Relaxed structures from a DFT study of these cases:
- tetrakis(dimethylamido)hafnium adsorbed on a full inhibitor layer of butanethiol (bound by BuSH + OH* → C4H9S* + H2O; 5.8 per nm²) on hydroxylated hexagonal La2O3(0001), with 10.0 OH per nm²
- the reaction [C4H9S]* + Hf(NMe2)4 → NMe2* + [C4H9S]Hf(NMe2)3 (Hf(NMe2)4 = tetrakis(dimethylamido)hafnium) at a full inhibitor layer of butanethiol (bound by BuSH + OH* → C4H9S* + H2O; 5.8 per nm²) on hydroxylated hexagonal La2O3(0001), with 10.0 OH per nm²
- the reaction O-H* + Hf(NMe2)4 → O-Hf(NMe2)3* + HNMe2 (Hf(NMe2)4 = tetrakis(dimethylamido)hafnium) at a full inhibitor layer of butanethiol (bound by BuSH + OH* → C4H9S* + H2O; 5.8 per nm²) on hydroxylated hexagonal La2O3(0001), with 10.0 OH per nm²
- tetrakis(dimethylamido)hafnium adsorbed on a full inhibitor layer of butanethiol (bound by BuSH + OH* → C4H9S* + H2O; 5.8 per nm²), less one molecule per cell, on hydroxylated hexagonal La2O3(0001), with 10.0 OH per nm²
- the reaction [C4H9S]* + Hf(NMe2)4 → NMe2* + [C4H9S]Hf(NMe2)3 (Hf(NMe2)4 = tetrakis(dimethylamido)hafnium) at a full inhibitor layer of butanethiol (bound by BuSH + OH* → C4H9S* + H2O; 5.8 per nm²), less one molecule per cell, on hydroxylated hexagonal La2O3(0001), with 10.0 OH per nm²
- the reaction O-H* + Hf(NMe2)4 → O-Hf(NMe2)3* + HNMe2 (Hf(NMe2)4 = tetrakis(dimethylamido)hafnium) at a full inhibitor layer of butanethiol (bound by BuSH + OH* → C4H9S* + H2O; 5.8 per nm²), less one molecule per cell, on hydroxylated hexagonal La2O3(0001), with 10.0 OH per nm²

They can include metastable forms and reference structures, such as a clean host or a free molecule. Learned potentials proposed many of the starting structures, and made any amorphous part.

A slab (C36H92HfLa36N4O53S7), relaxed in r2SCAN+rVV10 with the first 45 atoms held:
229
Lattice="11.7859 0 0 -5.893 10.2069 0 0 0 37.5" pbc="T T F"
O 1.963 1.134 6
O 5.891 1.134 6
O 9.82 1.134 6
O -0.001 4.536 6
O 3.927 4.536 6
O 7.856 4.536 6
O -1.966 7.938 6
O 1.963 7.938 6
O 5.891 7.938 6
La -0.001 2.267 6.603
La 3.928 2.267 6.603
La 7.856 2.267 6.603
La -1.965 5.67 6.603
La 1.963 5.67 6.603
La 5.892 5.67 6.603
La -3.93 9.072 6.603
La -0.001 9.072 6.603
La 3.928 9.072 6.603
O 3.926 0 8.106
O 7.855 0 8.106
O 11.784 0 8.106
O 1.962 3.402 8.106
O 5.891 3.402 8.106
O 9.82 3.402 8.106
O -0.002 6.805 8.106
O 3.926 6.805 8.106
O 7.855 6.805 8.106
La 1.96 1.131 9.585
La 5.888 1.131 9.585
La 9.817 1.131 9.585
La -0.005 4.533 9.585
La 3.924 4.533 9.585
La 7.853 4.533 9.585
La -1.969 7.936 9.585
La 1.96 7.936 9.585
La 5.888 7.936 9.585
O -0.004 2.265 10.241
O 3.924 2.265 10.241
O 7.853 2.265 10.241
O -1.968 5.668 10.241
O 1.96 5.668 10.241
O 5.889 5.668 10.241
O -3.933 9.07 10.241
O -0.004 9.07 10.241
O 3.924 9.07 10.241
O 5.889 1.062 12.016
O 1.91 1.171 12.032
O 9.865 1.166 12.026
O 5.891 7.899 11.961
O 3.965 4.582 12.07
O 7.808 4.568 12.073
O -1.911 7.915 12.122
O 1.903 7.901 12.123
O -0.002 4.552 12.302
La 3.899 2.247 12.676
La 7.878 2.234 12.677
La -2.046 5.653 12.739
La 5.892 5.741 12.696
La -3.991 9.103 12.724
La 0.002 9.095 12.672
La 3.979 9.098 12.727
La -0.01 2.183 12.843
La 2.033 5.644 12.76
O 5.884 9.946 13.986
O 5.886 2.862 14.093
O 2.469 3.329 14.332
O 9.332 3.296 14.319
O -3.981 7.142 14.272
O 3.959 7.167 14.316
O 8.085 0.202 14.408
O 3.719 0.274 14.422
H 5.879 3.665 14.664
O -1.669 5.917 15.133
O 0.005 8.713 15.091
O 5.876 5.236 15.215
O 1.636 5.919 15.196
O -0.002 2.274 15.448
La 5.919 7.787 15.643
La 5.856 0.876 15.692
La 9.684 1.362 15.843
La 8.093 4.739 15.766
La 3.704 4.781 15.813
La 2.118 1.415 15.853
La -2.061 8.049 15.902
La 2.079 8.092 15.894
La -0.021 4.563 16.021
O 7.462 2.536 16.443
O 4.351 2.582 16.521
O 4.27 9.316 16.536
O -4.25 9.356 16.513
H 7.49 2.398 17.402
H 4.183 2.486 17.468
H -4.043 9.326 17.459
H 4.158 9.272 17.495
S 0.002 6.93 17.733
S 7.841 6.592 17.9
S 4.136 6.826 17.917
S 7.68 0.202 17.997
S -1.855 3.469 18.016
S 1.845 3.511 18.11
S -1.861 10.132 18.068
H 0.185 1.799 18.477
H 4.21 4.474 18.56
H 1.846 1.135 18.651
H 5.764 5.313 18.774
C 1.186 1.984 18.883
C 4.682 5.4 18.911
H 2.332 8.411 19.232
H 8.062 2.597 19.269
H -1.47 6.016 19.333
H 6.4 7.877 19.33
H 5.61 1.169 19.406
C 8.753 3.435 19.419
H 8.191 4.371 19.388
C -0.636 6.716 19.421
C -4.335 7.575 19.402
H -3.704 8.469 19.369
C 1.739 9.304 19.445
C 4.557 0.897 19.531
H 3.965 1.819 19.534
H 0.703 8.985 19.563
H -1.046 7.68 19.738
H 0.688 5.181 20.095
H 1.308 6.795 20.337
C 1.103 2.117 20.395
C 4.341 5.553 20.382
C 0.398 6.192 20.398
H 9.155 0.166 20.518
H 3.26 5.681 20.499
H 0.456 2.961 20.648
H 11.336 0.663 20.747
H 7.082 5.917 20.72
H -3.041 6.474 20.716
C 7.706 6.814 20.696
C 2.253 9.983 20.701
H -4.736 10.195 20.679
C 4.347 0.143 20.836
H 9.961 2.304 20.788
H 2.097 2.359 20.789
C 9.456 3.274 20.757
H -1.547 4.032 20.841
H 5.818 4.052 20.83
H 4.815 6.462 20.771
H -0.905 9.462 20.848
H 7.519 0.646 20.931
H 4.165 3.489 20.887
H -2.576 9.982 20.877
C 0.587 0.844 21.055
C 4.808 4.33 21.159
H 2.949 8.195 21.668
C -0.108 6.19 21.835
H -3.837 8.622 21.833
H 7.722 2.624 21.865
C 8.5 3.394 21.941
H 7.98 4.354 21.886
H -1.053 5.64 21.896
C -4.352 7.663 21.937
C 2.277 9.032 21.892
H 5.599 1.481 21.975
H 6.364 7.9 21.997
H 1.281 8.594 22.021
C 4.63 0.979 22.08
H -0.35 7.216 22.142
H 3.886 1.778 22.163
H 1.172 4.567 22.479
C 0.683 0.909 22.572
C 4.804 4.532 22.663
C 0.905 5.581 22.794
H 1.826 6.172 22.812
H 1.724 1.021 22.89
H 5.433 5.384 22.933
H 0.286 0.01 23.049
H 0.131 1.769 22.959
H 3.799 4.734 23.043
H 3.708 10.134 23.091
H 5.192 3.654 23.185
H -2.807 6.813 23.194
C -3.883 7.003 23.228
C 2.705 9.707 23.186
C 4.622 0.137 23.348
C 9.206 3.28 23.285
H -0.483 9.588 23.315
H 7.918 0.316 23.448
H 9.679 2.303 23.401
H -1.799 4.04 23.382
H 7.408 6.045 23.402
H -2.223 9.818 23.469
H 0.531 5.534 23.818
H 2.719 8.997 24.017
H 8.508 3.412 24.115
H -4.082 7.64 24.093
H 4.781 0.747 24.241
H 2.707 2.933 24.29
H -0.646 7.458 24.528
H 4.838 8.129 24.566
H 4.802 6.383 24.848
H 1.166 3.45 24.987
H 0.729 8.39 25.146
C 2.191 3.164 25.235
C 4.781 7.354 25.347
C -0.095 7.736 25.44
H 4.841 3.676 25.455
H -1.208 5.284 25.648
H 2.153 2.232 25.819
N 2.853 4.222 25.961
H 5.697 7.444 25.954
N 0.405 6.576 26.135
H -0.79 8.321 26.064
N 3.589 7.486 26.155
H 3.541 9.605 26.16
C 4.21 3.869 26.334
C -0.66 5.672 26.522
Hf 2.273 6.021 26.7
H 4.687 4.685 26.895
C 3.56 8.754 26.858
H 4.243 2.973 26.972
H -0.26 4.808 27.068
H -1.395 6.16 27.18
H 2.669 8.831 27.49
H 4.438 8.882 27.509
N 2.181 5.905 28.741
H 0.9 7.567 28.869
H 3.371 4.193 29
C 1.438 6.873 29.521
C 2.83 4.934 29.593
H 2.103 4.391 30.215
H 0.693 6.384 30.167
H 2.094 7.468 30.177
H 3.551 5.405 30.279

A slab (C36H92HfLa36N4O53S7), relaxed in r2SCAN+rVV10 with the first 45 atoms held:
229
Lattice="11.7859 0 0 -5.893 10.2069 0 0 0 37.5" pbc="T T F"
O 1.963 1.134 6
O 5.891 1.134 6
O 9.82 1.134 6
O -0.001 4.536 6
O 3.927 4.536 6
O 7.856 4.536 6
O -1.966 7.938 6
O 1.963 7.938 6
O 5.891 7.938 6
La -0.001 2.267 6.603
La 3.928 2.267 6.603
La 7.856 2.267 6.603
La -1.965 5.67 6.603
La 1.963 5.67 6.603
La 5.892 5.67 6.603
La -3.93 9.072 6.603
La -0.001 9.072 6.603
La 3.928 9.072 6.603
O 3.926 0 8.106
O 7.855 0 8.106
O 11.784 0 8.106
O 1.962 3.402 8.106
O 5.891 3.402 8.106
O 9.82 3.402 8.106
O -0.002 6.805 8.106
O 3.926 6.805 8.106
O 7.855 6.805 8.106
La 1.96 1.131 9.585
La 5.888 1.131 9.585
La 9.817 1.131 9.585
La -0.005 4.533 9.585
La 3.924 4.533 9.585
La 7.853 4.533 9.585
La -1.969 7.936 9.585
La 1.96 7.936 9.585
La 5.888 7.936 9.585
O -0.004 2.265 10.241
O 3.924 2.265 10.241
O 7.853 2.265 10.241
O -1.968 5.668 10.241
O 1.96 5.668 10.241
O 5.889 5.668 10.241
O -3.933 9.07 10.241
O -0.004 9.07 10.241
O 3.924 9.07 10.241
O 5.891 1.061 12.016
O 1.91 1.172 12.031
O 9.866 1.165 12.024
O 5.889 7.9 11.96
O 3.965 4.582 12.071
O 7.808 4.567 12.074
O -1.911 7.917 12.121
O 1.903 7.899 12.121
O -0.001 4.552 12.302
La 3.9 2.247 12.674
La 7.881 2.232 12.677
La -2.046 5.654 12.736
La 5.893 5.743 12.696
La -3.993 9.105 12.724
La 0.004 9.094 12.671
La 3.977 9.097 12.729
La -0.011 2.184 12.843
La 2.035 5.644 12.762
O 5.88 9.947 13.989
O 5.886 2.857 14.093
O 2.469 3.326 14.328
O 9.339 3.292 14.317
O -3.984 7.146 14.267
O 3.96 7.166 14.32
O 8.092 0.198 14.406
O 3.718 0.271 14.421
H 5.88 3.662 14.662
O -1.672 5.92 15.128
O 0.01 8.713 15.09
O 5.882 5.235 15.21
O 1.639 5.919 15.201
O 0.002 2.272 15.452
La 5.921 7.782 15.645
La 5.858 0.873 15.687
La 9.689 1.351 15.844
La 8.096 4.734 15.759
La 3.707 4.777 15.811
La 2.12 1.419 15.852
La -2.062 8.052 15.894
La 2.076 8.087 15.907
La -0.024 4.564 16.018
O 7.468 2.53 16.438
O 4.354 2.577 16.522
O 4.268 9.303 16.549
O -4.254 9.363 16.511
H 7.499 2.395 17.397
H 4.19 2.487 17.47
H 4.169 9.25 17.51
H -4.039 9.342 17.455
S -0.008 6.928 17.742
S 7.84 6.598 17.882
S 4.146 6.798 17.935
S 7.671 0.202 17.989
S -1.844 3.461 18.012
S 1.864 3.568 18.096
S -1.855 10.124 18.063
H 0.235 1.823 18.444
H 1.906 1.188 18.63
H 4.298 4.452 18.584
C 1.23 2.027 18.856
H 5.783 5.365 18.906
C 4.692 5.399 18.974
H 2.361 8.411 19.214
H 8.076 2.613 19.284
H -1.54 6.064 19.314
H 6.392 7.939 19.252
H -3.697 8.487 19.338
H 5.599 1.196 19.388
C 8.774 3.447 19.422
H 8.217 4.386 19.388
C -0.7 6.756 19.414
C -4.354 7.611 19.358
C 1.762 9.299 19.434
C 4.559 0.885 19.531
H 3.934 1.785 19.558
H 0.732 8.97 19.568
H -1.109 7.731 19.695
H 0.57 5.218 20.177
C 1.13 2.156 20.367
C 4.229 5.536 20.414
H 3.135 5.566 20.438
C 0.287 6.242 20.443
H 1.211 6.826 20.406
H 9.178 0.203 20.453
H 0.453 2.978 20.612
H 6.99 5.954 20.647
H 1.263 0.034 20.658
H -0.373 0.645 20.679
H -3.133 6.505 20.736
C 7.617 6.849 20.661
C 2.295 9.993 20.674
C 4.407 0.112 20.834
H 9.979 2.317 20.799
H 2.111 2.43 20.772
C 9.485 3.293 20.758
H 4.355 3.447 20.842
H -1.509 4.044 20.83
H 4.586 6.491 20.818
H -0.784 9.48 20.844
H 7.547 0.64 20.924
H -2.487 9.877 20.88
C 0.648 0.865 21.015
H 5.826 4.316 21.192
C 4.735 4.38 21.267
H 3.062 8.219 21.614
H 6.232 8.029 21.818
H 7.732 2.695 21.862
C 8.533 3.44 21.94
H 8.046 4.417 21.885
H -1.262 5.803 21.884
C -0.278 6.285 21.86
C 7.272 7.684 21.889
H -3.896 8.586 21.901
C 2.403 9.057 21.872
H 5.581 1.512 21.982
C 4.634 0.967 22.077
H 3.853 1.731 22.142
H 1.421 8.615 22.083
H -0.455 7.327 22.159
C 0.699 0.939 22.534
H 0.809 4.557 22.567
C 4.32 4.487 22.727
H 3.239 4.38 22.835
H 9.778 0.047 22.892
H 1.721 1.115 22.88
H 0.084 1.764 22.902
C 0.652 5.602 22.851
H 1.631 6.089 22.86
H 0.343 0.02 23.005
H 4.596 5.461 23.144
C 2.927 9.774 23.107
H 6.873 6.015 23.226
C 7.481 6.923 23.192
C 4.646 0.132 23.35
C 9.236 3.303 23.283
H 4.794 3.717 23.34
H -3.259 6.622 23.303
H -0.425 9.619 23.333
H 8.125 0.347 23.432
H 9.675 2.31 23.394
H -1.742 4.033 23.383
H -2.177 9.772 23.458
H 0.271 5.615 23.876
H 3.076 9.091 23.946
H 8.546 3.454 24.116
H 7.216 7.534 24.058
H 4.764 0.753 24.24
H 1.535 3.094 24.411
H 0.828 7.988 24.369
H 2.992 6.817 24.969
H -0.633 2.258 25.3
H 2.513 4.162 25.418
H -1.676 5.691 25.394
C 0.624 8.053 25.449
C 1.811 3.324 25.45
H -0.461 8.037 25.585
H 2.353 2.449 25.844
H 0.989 9.037 25.783
C 2.688 6.975 26.016
H -2.812 6.822 26.143
H 8.672 5.073 26.209
N 1.249 6.973 26.174
C -0.286 2.543 26.305
N 0.653 3.644 26.257
C -2.328 5.842 26.267
H 3.132 7.927 26.348
H 3.148 6.182 26.617
H 0.163 1.645 26.757
H -1.165 2.812 26.896
Hf 0.409 5.431 27.211
N -1.57 5.757 27.499
H 8.601 5.157 28.724
C -2.398 5.924 28.67
H -2.902 6.903 28.675
N 1.328 5.298 29.021
H 1.646 7.373 29.119
H 1.236 3.21 29.222
H -1.791 5.851 29.573
C 1.849 6.468 29.698
C 1.617 4.084 29.755
H 2.938 6.402 29.844
H 2.7 3.944 29.898
H 1.396 6.598 30.692
H 1.159 4.098 30.755

A slab (C36H92HfLa36N4O53S7), relaxed in r2SCAN+rVV10 with the first 45 atoms held:
229
Lattice="11.7859 0 0 -5.893 10.2069 0 0 0 37.5" pbc="T T F"
O 1.963 1.134 6
O 5.891 1.134 6
O 9.82 1.134 6
O -0.001 4.536 6
O 3.927 4.536 6
O 7.856 4.536 6
O -1.966 7.938 6
O 1.963 7.938 6
O 5.891 7.938 6
La -0.001 2.267 6.603
La 3.928 2.267 6.603
La 7.856 2.267 6.603
La -1.965 5.67 6.603
La 1.963 5.67 6.603
La 5.892 5.67 6.603
La -3.93 9.072 6.603
La -0.001 9.072 6.603
La 3.928 9.072 6.603
O 3.926 0 8.106
O 7.855 0 8.106
O 11.784 0 8.106
O 1.962 3.402 8.106
O 5.891 3.402 8.106
O 9.82 3.402 8.106
O -0.002 6.805 8.106
O 3.926 6.805 8.106
O 7.855 6.805 8.106
La 1.96 1.131 9.585
La 5.888 1.131 9.585
La 9.817 1.131 9.585
La -0.005 4.533 9.585
La 3.924 4.533 9.585
La 7.853 4.533 9.585
La -1.969 7.936 9.585
La 1.96 7.936 9.585
La 5.888 7.936 9.585
O -0.004 2.265 10.241
O 3.924 2.265 10.241
O 7.853 2.265 10.241
O -1.968 5.668 10.241
O 1.96 5.668 10.241
O 5.889 5.668 10.241
O -3.933 9.07 10.241
O -0.004 9.07 10.241
O 3.924 9.07 10.241
O 5.886 1.062 12.015
O 1.906 1.17 12.033
O 9.866 1.166 12.027
O 5.894 7.898 11.959
O 3.964 4.584 12.07
O 7.808 4.57 12.069
O -1.909 7.914 12.12
O 1.904 7.902 12.123
O -0.003 4.552 12.295
La 3.895 2.249 12.676
La 7.876 2.234 12.677
La -2.045 5.652 12.742
La 5.893 5.74 12.694
La -3.987 9.101 12.726
La 0.002 9.096 12.674
La 3.982 9.098 12.727
La -0.012 2.189 12.844
La 2.032 5.646 12.761
O 5.89 9.931 13.996
O 5.878 2.866 14.086
O 2.457 3.333 14.33
O 9.323 3.303 14.309
O -3.97 7.133 14.274
O 3.964 7.171 14.314
O 8.086 0.204 14.405
O 3.725 0.277 14.416
H 5.882 3.664 14.663
O -1.647 5.915 15.143
O 0.007 8.717 15.096
O 5.875 5.24 15.213
O 1.645 5.925 15.194
O -0.012 2.277 15.437
La 5.924 7.791 15.641
La 5.839 0.881 15.686
La 2.105 1.41 15.847
La 9.673 1.367 15.843
La 3.711 4.786 15.808
La 8.1 4.751 15.761
La -2.048 8.044 15.919
La 2.086 8.101 15.894
La 0 4.564 16.035
O 7.446 2.549 16.428
O 4.338 2.586 16.512
O -4.241 9.35 16.504
O 4.279 9.322 16.55
H 7.469 2.411 17.387
H 4.142 2.474 17.452
H -4.036 9.321 17.451
H 4.187 9.255 17.51
S 0.048 6.942 17.746
S 7.858 6.6 17.908
S 4.145 6.813 17.921
S 7.661 0.216 17.972
S -1.865 3.508 17.988
S 1.836 3.436 18.131
S -1.915 10.15 18.066
H 4.17 4.451 18.539
H 0.091 1.86 18.661
H 5.768 5.232 18.677
H 1.71 1.09 18.752
C 4.698 5.355 18.87
C 1.124 1.986 19.002
H 2.1 8.329 19.123
H 8.093 2.552 19.223
H 8.102 4.334 19.311
H 5.635 1.028 19.447
C 8.723 3.437 19.368
H -1.339 6.043 19.426
C -4.336 7.55 19.427
H 6.383 7.791 19.383
H -3.76 8.48 19.386
C 1.951 9.36 19.442
C 4.561 0.847 19.55
C -0.496 6.738 19.469
H 4.053 1.818 19.551
H 4.039 9.752 19.685
H -0.878 7.707 19.799
H 1.007 9.402 19.991
H 0.895 5.222 20.051
H 1.471 6.847 20.328
C 3.126 9.818 20.291
C 4.444 5.507 20.359
C 0.583 6.213 20.397
H 8.895 0.67 20.543
C 1.148 2.169 20.512
H 3.379 5.684 20.532
H 10.096 2.482 20.702
C 9.417 3.338 20.715
H 5.856 3.921 20.719
H 7.231 5.854 20.734
H 4.979 6.389 20.726
H -2.938 6.53 20.697
C 7.787 6.796 20.706
H 1.014 0.046 20.848
C 4.252 0.099 20.839
H 2.18 2.335 20.842
H 0.589 3.072 20.777
H -1.162 9.322 20.809
H 4.181 3.46 20.906
H -1.742 4.221 20.865
H -2.718 10.116 20.894
H -0.504 0.885 21.004
C 4.892 4.264 21.116
C 0.561 0.964 21.238
H 3.401 7.945 21.312
C 3.313 9.005 21.57
H 7.741 2.368 21.657
C 8.433 3.193 21.871
H 7.816 4.092 21.941
H -0.755 5.523 21.948
C 0.138 6.151 21.853
H -3.878 8.612 21.851
H 5.751 1.137 21.987
C -4.299 7.609 21.964
H 4.269 9.289 22.024
C 4.703 0.832 22.098
H 6.403 7.744 22.072
H 4.129 1.757 22.21
H -0.166 7.15 22.191
H 1.229 8.897 22.172
H 1.559 4.619 22.427
C 5.006 4.485 22.615
C 2.194 9.2 22.584
C 0.758 1.045 22.744
H 2.115 6.263 22.737
H 5.702 5.3 22.83
C 1.237 5.611 22.758
H 8.004 0.043 22.883
H 1.821 1.075 22.997
H 0.303 1.953 23.148
H 5.376 3.59 23.121
H 4.044 4.752 23.061
H -2.625 6.897 23.133
H 9.695 2.007 23.177
C 9.131 2.944 23.201
C -3.712 6.976 23.22
H 0.315 0.189 23.261
H -0.753 9.273 23.28
H -1.948 3.748 23.429
H 7.687 5.968 23.388
C -1.348 10.187 23.351
H 2.367 8.603 23.483
H -2.389 9.885 23.497
H 0.913 5.531 23.798
H 8.417 2.884 24.026
H -3.933 7.57 24.109
H 4.694 8.308 24.129
H 4.864 0.518 24.247
H 2.934 2.959 24.283
H 5.097 6.695 24.737
H -0.766 7.002 24.679
H 0.637 8.049 24.931
H 1.409 3.506 24.993
C 4.821 7.707 25.043
C 2.441 3.24 25.226
H 5.101 3.771 25.382
C -0.104 7.434 25.447
H 3.026 9.684 25.442
H 5.668 8.139 25.598
N 3.616 7.685 25.84
H 2.428 2.339 25.861
N 3.114 4.34 25.875
H -0.726 8.099 26.067
H -1.079 5.046 26.203
N 0.541 6.407 26.233
C 4.474 4.001 26.255
C 3.228 9.008 26.287
Hf 2.528 6.143 26.598
H 4.95 4.837 26.785
H 4.506 3.133 26.93
C -0.423 5.57 26.916
H 2.309 8.964 26.886
H 4.004 9.479 26.909
H 0.08 4.806 27.519
H -1.07 6.149 27.592
N 2.821 6.007 28.618
H 2.334 3.962 28.655
H 3.405 7.997 28.954
C 2.597 4.773 29.342
C 3.225 7.072 29.508
H 3.496 4.457 29.893
H 4.155 6.824 30.043
H 1.784 4.867 30.078
H 2.461 7.283 30.271

A slab (C32H84HfLa36N4O54S6), relaxed in r2SCAN+rVV10 with the first 45 atoms held:
217
Lattice="11.7859 0 0 -5.893 10.2069 0 0 0 35" pbc="T T F"
O 1.963 1.134 6
O 5.891 1.134 6
O 9.82 1.134 6
O -0.001 4.536 6
O 3.927 4.536 6
O 7.856 4.536 6
O -1.966 7.938 6
O 1.963 7.938 6
O 5.891 7.938 6
La -0.001 2.267 6.603
La 3.928 2.267 6.603
La 7.856 2.267 6.603
La -1.965 5.67 6.603
La 1.963 5.67 6.603
La 5.892 5.67 6.603
La -3.93 9.072 6.603
La -0.001 9.072 6.603
La 3.928 9.072 6.603
O 3.926 0 8.106
O 7.855 0 8.106
O 11.784 0 8.106
O 1.962 3.402 8.106
O 5.891 3.402 8.106
O 9.82 3.402 8.106
O -0.002 6.805 8.106
O 3.926 6.805 8.106
O 7.855 6.805 8.106
La 1.96 1.131 9.585
La 5.888 1.131 9.585
La 9.817 1.131 9.585
La -0.005 4.533 9.585
La 3.924 4.533 9.585
La 7.853 4.533 9.585
La -1.969 7.936 9.585
La 1.96 7.936 9.585
La 5.888 7.936 9.585
O -0.004 2.265 10.241
O 3.924 2.265 10.241
O 7.853 2.265 10.241
O -1.968 5.668 10.241
O 1.96 5.668 10.241
O 5.889 5.668 10.241
O -3.933 9.07 10.241
O -0.004 9.07 10.241
O 3.924 9.07 10.241
O 5.899 1.059 12.022
O 1.895 1.178 12.029
O 9.871 1.163 12.032
O 5.883 7.904 11.958
O 3.968 4.59 12.077
O 7.807 4.565 12.082
O -1.917 7.91 12.115
O 1.914 7.893 12.119
O 0 4.555 12.314
La 3.9 2.244 12.666
La 7.883 2.232 12.684
La -2.049 5.656 12.743
La 5.898 5.75 12.708
La -3.993 9.106 12.717
La 0.003 9.083 12.66
La 3.977 9.095 12.74
La -0.015 2.197 12.846
La 2.039 5.644 12.77
O 5.876 2.862 14.098
O 5.89 9.916 14.055
O 2.483 3.307 14.319
O 9.326 3.27 14.336
O -4.002 7.175 14.269
O 3.689 0.236 14.352
O 8.125 0.18 14.427
O 3.974 7.189 14.351
H 5.898 3.67 14.664
O 0.036 8.676 15.046
O -1.676 5.904 15.123
O 5.915 5.233 15.23
O 1.665 5.9 15.222
O 0.004 2.277 15.443
La 5.85 0.845 15.665
La 5.923 7.806 15.677
La 2.118 1.396 15.818
La 3.726 4.745 15.818
La 8.113 4.716 15.786
La -2.087 8.108 15.848
La 9.691 1.328 15.868
La 2.078 8.073 15.926
La -0.032 4.572 16.02
O 4.312 2.502 16.531
O 7.463 2.513 16.475
O -4.307 9.413 16.646
O 4.217 9.279 16.65
O -1.679 10.057 17.296
H 7.493 2.379 17.435
H 4.256 2.328 17.478
H 4.178 9.215 17.614
H -3.999 9.344 17.557
S -0.041 7.002 17.753
S 7.966 6.606 17.88
S 1.91 3.675 18.012
S 4.231 6.719 17.992
H -1.075 9.915 18.037
S 7.531 0.211 18.09
S -1.742 3.351 18.055
H 4.615 4.315 18.224
H 0.755 1.576 18.378
H 2.52 1.387 18.635
C 1.653 2.05 18.805
C 4.885 5.216 18.793
H 5.975 5.29 18.757
H 2.217 8.282 19.076
H 8.161 2.567 19.328
H 6.656 8.077 19.254
H 8.325 4.34 19.403
C -4.143 7.616 19.371
H -3.388 8.41 19.415
C 8.87 3.394 19.454
H -1.494 6.256 19.456
C -0.567 6.834 19.486
C 1.902 9.251 19.47
H -0.812 7.833 19.868
H 0.944 9.093 19.97
H 3.851 10.041 19.955
H 0.53 5.103 20.087
H 4.479 2.854 20.202
H 3.304 5.015 20.233
C 4.398 5.003 20.214
H 1.443 6.582 20.225
C 1.448 2.221 20.301
C 0.45 6.152 20.384
H 0.548 2.822 20.455
C 2.927 9.749 20.475
H 6 3.614 20.618
H 6.95 5.99 20.594
H 0.47 0.336 20.659
H 2.284 2.798 20.707
C 7.68 6.803 20.657
H 2.215 0.286 20.829
H 10.121 2.299 20.812
C 9.567 3.246 20.797
C 4.917 3.683 20.775
H 4.74 5.833 20.845
H -3.124 6.332 20.767
H -1.476 4.042 20.916
H 8.449 0.451 20.962
C 1.331 0.899 21.043
H 3.795 7.87 21.025
C 3.241 8.677 21.516
H 6.417 8.159 21.741
H 7.824 2.498 21.812
C 0.073 6.273 21.856
C -4.403 7.663 21.878
H 2.304 8.228 21.867
H -3.655 8.459 21.947
C 8.581 3.276 21.96
H 8.039 4.228 21.957
H -0.963 5.942 22.005
H 0.091 7.331 22.145
H 6.266 0.612 22.17
C 4.601 3.525 22.254
H 3.528 3.629 22.439
H 4.91 9.759 22.373
H -1.928 10.016 22.39
C 1.198 1.11 22.544
H 0.96 4.408 22.513
H 4.915 2.554 22.648
H 2.04 5.796 22.634
C 4.021 9.22 22.704
H 0.327 1.731 22.772
H 5.107 4.303 22.832
C 1.002 5.473 22.759
H 2.082 1.613 22.948
H 1.084 0.167 23.082
H 6.609 6.076 23.137
C 6.444 0.315 23.22
C 7.369 6.861 23.172
H 0.981 9.51 23.193
H 9.786 2.118 23.341
C 9.262 3.078 23.307
H -3.452 6.376 23.348
H 3.413 9.92 23.282
H 4.345 8.423 23.378
H -1.358 8.658 23.376
C -1.681 9.71 23.421
H -1.785 3.863 23.497
H 7.195 0.992 23.635
H 0.74 5.582 23.814
N 5.229 0.354 23.997
H 7.153 7.495 24.035
H -2.606 9.75 24.004
H 8.538 3.09 24.125
H 1.58 3.181 24.659
H 3.173 3.882 24.945
H 5.281 4.347 25.106
H 7.037 4.499 25.177
C 2.387 3.273 25.4
H 1.029 0.988 25.591
Hf 4.839 1.352 25.731
C 6.152 4.172 25.743
N 2.89 1.976 25.8
H -0.308 8.429 25.995
N 6.245 2.78 26.132
C 1.824 1.152 26.336
H 1.981 3.839 26.253
H 8.332 2.825 26.489
H 2.206 0.174 26.641
H 6.061 4.836 26.616
C 7.392 2.558 26.993
C -0.522 8.699 27.03
N -0.872 10.097 27.116
H 1.353 1.617 27.216
H 7.456 1.508 27.287
H -1.336 8.052 27.393
H 0.367 8.465 27.636
H 7.335 3.164 27.909
C 4.722 0.308 28.472
H 4.459 1.373 28.501
H -2.021 9.959 28.897
H 5.581 0.166 29.144
